Simulation summary

Tl2Hf5C3 [#166] | r2SCAN | density: 13.30 g/cm³ | energy above competing phases: -1 meV/atom | cohesive energy: 6.69 eV/atom | states at Fermi level: 0.24 per eV per atom